Computed values

compound, symmetry, method, result
monoclinic Ag₂Zn₃Al₇, #10, r2SCAN meta-GGA, imaginary part of the interband dielectric function at 0.5 eV 174; imaginary part of the interband dielectric function at 0.75 eV 108; imaginary part of the interband dielectric function at 1 eV 79; imaginary part of the interband dielectric function at 1.25 eV 64; imaginary part of the interband dielectric function at 1.5 eV 50; imaginary part of the interband dielectric function at 2 eV 30
rhombohedral Ba₈Pd₃Pt, #166, r2SCAN+rVV10, "abs. cross section per particle volume (small sphere in water, 400–700 nm) 33 μm²/μm³; abs. cross section per particle volume (small sphere in water, 700–1350 nm) 11 μm²/μm³"
Ni3PdCu, C2/m, r2SCAN meta-GGA, palladium electric field gradient (Vzz) 1.12 ×10²¹ V/m²; quadrupole asymmetry parameter for palladium 0.80; magnitude of e²qQ/h at the Pd site 17.9 MHz; maximum palladium nuclear quadrupole resonance (NQR) frequency 4.90 MHz; copper electric field gradient (Vzz) 0.54 ×10²¹ V/m²; quadrupole asymmetry parameter for copper 0.64
monoclinic Sc₆Ge₂SiSe₃, #12, r2SCAN meta-GGA, 3p orbital population per Si atom (occupied states) 3.4; centroid of the occupied Si 3p PDOS (EF = 0) -1.67 eV; 4p orbital population per Se atom (occupied states) 4.8; centroid of the occupied Se 4p PDOS (EF = 0) -4.19 eV